Simulation summary

## ruthenium (Ru) (space group #194), ruthenium vacancy (V_Ru), in a larger periodic cell containing 250 sites
RPBE results
remark: the same calculation in r2SCAN missed its lab check on diffusion in compounds, but not in pure metals
defect formation energy, ΔEf: 2.59 eV